Calculated properties

tetragonal CuZnO2 (space group P4/nmm) / MACE-MPA-0 (machine-learned potential) (remark: without LO-TO splitting) / maximum zone-center phonon frequency (no LO-TO splitting) 560 1/cm